First-principles data

FeCoNi₂ (Fm-3m) was studied in DFT (LDA), where its net moment equals 1.3 μB/atom. Within hybrid DFT (HSE06), an isolated sheet of GeCrTe₃ (biaxial in-plane strain ε = +2.4%) is found to have a net moment of 0.6 μB/atom.